We ran r2SCAN on Ni7Y3Zn2 (R-3m) and found that its Ni–Zn nearest-neighbor distance is 2.45 Å, its Ni–Ni nearest-neighbor distance is 2.47 Å, its Y–Ni nearest-neighbor distance is 2.87 Å and its Y–Zn nearest-neighbor distance is 2.93 Å.